First-principles data

Q: What does r2SCAN meta-GGA give for Nb2SnC MAX phase [P63/mmc]?
A: The DOS within ~0.2 eV of E<sub>F</sub> is 0.416 states/eV per atom.

Task: estimate the DFT (PBEsol) result for ordered BaZr<sub>0.5</sub>Hf<sub>0.5</sub>O<sub>3</sub> [P4/mmm, no. 123] (remark: doubtful).
Answer: direction-averaged hole mass m<sub>h</sub> (harmonic mean) 1.208 m₀

Task: estimate the r2SCAN meta-GGA result for Ta<sub>4</sub>Al<sub>3</sub> [I4/mmm, no. 139].
Answer: calculated bandgap energy 0.00 eV

Task: estimate the optPBE-vdW result for PbZn<sub>4</sub>Te<sub>5</sub> [I4/mmm, no. 139].
Answer: DOS within ~0.2 eV of E<sub>F</sub> 0.443 states/eV per atom

Task: estimate the PET-OMAD-S (machine-learned potential) result for ordered Cs<sub>0.5</sub>K<sub>2.5</sub>As [P3m1, no. 156].
Answer: elastic constant C<sub>44</sub> 6.14 GPa, ν (Hill average) 0.271, polycrystalline longitudinal elastic wave velocity v<sub>l</sub> 2.945 km/s, polycrystalline shear wave velocity 1.651 km/s and Debye temperature from elastic constants 162.6 K

Q: What does r2SCAN meta-GGA give for MnRuRhGe [F-43m, no. 216] (-1% biaxial strain in the (001) plane)?
A: The net spin moment is 1.02 μ_B/atom.

Task: estimate the evGW0@r2SCAN result for SnSi6C7 [Imm2].
Answer: calculated bandgap energy 1.59 eV

Task: estimate the MACE-MPA-0 (machine-learned potential) result for Cu<sub>2</sub>PbGeS<sub>2</sub>Se<sub>2</sub> [C2, no. 5].
Answer: incompressibility 44 GPa

Q: What does r2SCAN meta-GGA give for HfHgGa<sub>2</sub> [P4/mmm, no. 123]?
A: The DOS within ~0.2 eV of E<sub>F</sub> is 0.321 states/eV per atom, the average Fermi velocity is 7.744 10⁵ m/s, the modulus of rigidity (Hill average) is 40.69 GPa, the Hill Young's modulus E<sub>H</sub> is 108.7 GPa, the elastic constant C<sub>11</sub> is 157.1 GPa and the elastic constant C<sub>12</sub> is 99.99 GPa.

Task: estimate the HSE06 hybrid DFT result for Cu3AgZn2Si2Te8 [C2].
Answer: formation energy from the elements -0.29 eV per atom

Task: estimate the r2SCAN meta-GGA result for CuInCl<sub>4</sub> [C2/m, no. 12] (remark: doubtful: it includes the strain energy of another functional's geometry).
Answer: formation energy from the elements -1.06 eV per atom

Q: What does HSE06 hybrid DFT give for Cu2Nb2O7 [C2/m]?
A: The cell volume per atom is 13.5 Å³/atom.

Q: What does DFT (PBEsol) give for Pb<sub>4</sub>MgS<sub>2</sub>Se<sub>3</sub> [R-3m, no. 166]?
A: The incompressibility is 58 GPa.

Task: estimate the WC result for BaScB<sub>2</sub>O<sub>6</sub> [R-3, no. 148] (remark: doubtful: it includes the strain energy of another functional's geometry).
Answer: formation energy from the elements -2.76 eV per atom

Task: estimate the DFT (PBEsol) result for Cd2PbSe2Te [P3m1] (on the lattice of Cd2HgSe2Te).
Answer: strong optical absorption onset E<sub>onset</sub> at 10 μm⁻¹ 1.716 eV, reflectivity at 589 nm 30.70 %, 589 nm refractive index 3.278, extinction coefficient k at 589 nm 0.787, 193 nm refractive index 1.498 and extinction coefficient k at 193 nm 1.938

Task: estimate the rVV10 result for C<sub>2</sub>H<sub>8</sub>N<sub>4</sub>O<sub>3</sub> [P2<sub>1</sub>/c, no. 14].
Answer: lowest q = 0 optical phonon frequency ν<sub>opt</sub> (minus sign if imaginary) 51.76 cm-1

Task: estimate the PET-OMAD-S (machine-learned potential) result for LiTiRhGe [F-43m, no. 216] (on the lattice of LiHfRhGe).
Answer: polycrystalline longitudinal elastic wave velocity v<sub>l</sub> 5.005 km/s, polycrystalline shear wave velocity 2.702 km/s and Debye temperature from elastic constants 366.7 K

Task: estimate the DFT-LDA result for Rb<sub>4</sub>PtAs<sub>2</sub> [R-3m, no. 166] (at 3 GPa).
Answer: cell volume per atom 32.2 Å³/atom

Task: estimate the MACE-MPA-0 (machine-learned potential) result for Gd6UO12 [R-3].
Answer: lowest q = 0 optical phonon frequency ν<sub>opt</sub> (minus sign if imaginary) 80.62 cm-1

Q: What does DFT (PBEsol) give for ordered Na<sub>0.5</sub>Li<sub>0.5</sub>VSe<sub>1.5</sub>S<sub>0.5</sub> [C2/m, no. 12] (+3% biaxial strain in the (001) plane, other dimensions held)?
A: The total energy per atom referenced to zero strain is 14.99 meV/atom and the average of the two in-plane principal stresses (tension taken as positive) is 4.409 GPa.

Task: estimate the DFT (PBEsol) result for Ta7Pd6 [R-3m] (on the lattice of Ta7Ni6).
Answer: DOS within ~0.4 eV of E<sub>F</sub> 0.738 states/eV per atom, modulus of rigidity (Hill average) 155.4 GPa, Hill Young's modulus E<sub>H</sub> 415.4 GPa, elastic constant C<sub>11</sub> 706.3 GPa, elastic constant C<sub>12</sub> 304.5 GPa and elastic constant C<sub>13</sub> 288.9 GPa

Q: What does DFT (PBEsol) give for Mg<sub>2</sub>Co<sub>2</sub>Ga<sub>3</sub> [C2/m, no. 12]?
A: The formation energy from the elements is -0.23 eV per atom.

Task: estimate the r2SCAN meta-GGA result for ZrSi<sub>3</sub>O<sub>8</sub> [Cmmm, no. 65].
Answer: calculated minimum direct band gap 3.532 eV

Q: What does r2SCAN-L give for ordered Ga<sub>0.25</sub>Al<sub>0.75</sub>As<sub>0.25</sub>Sb<sub>0.75</sub> [P3m1, no. 156] (remark: doubtful: it includes the strain energy of another functional's geometry)?
A: The formation energy from the elements is -0.28 eV per atom.

Task: estimate the DFT (PBEsol) result for Y3Cu3AlIn2 [Amm2] (Amm2 order with 33% unlike pairs).
Answer: formation energy from the elements -0.47 eV per atom

Q: What does LAK give for HfTiSi2O8 [I-4m2]?
A: The formation energy from the elements is -3.32 eV per atom.

Task: estimate the PBEsol+D3 result for oxygen [P4<sub>1</sub>2<sub>1</sub>2, no. 92] (at 2 GPa).
Answer: net spin moment 1.00 μ_B/atom

Task: estimate the DFT (PBEsol) result for Zr<sub>3</sub>MnPd<sub>4</sub> [P4/mmm, no. 123].
Answer: DOS within ~0.2 eV of E<sub>F</sub> 0.719 states/eV per atom

Q: What does r2SCAN-L give for CaSe<sub>2</sub> [C2/c, no. 15]?
A: The formation energy from the elements is -1.37 eV per atom.

Task: estimate the HSE06 hybrid DFT result for Ag<sub>2</sub>SbScSe<sub>4</sub> [Ama2, no. 40].
Answer: calculated bandgap energy 0.63 eV

Task: estimate the PET-OMAD-S (machine-learned potential) result for ordered Sc<sub>0.4</sub>In<sub>0.2</sub>Ga<sub>0.4</sub>N [P1, no. 1].
Answer: cell volume per atom 10.9 Å³/atom

Task: estimate the r2SCAN meta-GGA result for CoNi<sub>2</sub>Ge<sub>4</sub> [C2/m, no. 12].
Answer: mass per unit volume 7.909 g/cm^3, mean nearest-neighbour (NN) spacing 2.369 Å, cell length a 11.78 Å, b-axis lattice constant 3.089 Å, c 5.987 Å and β angle of the conventional unit cell 115.8 degrees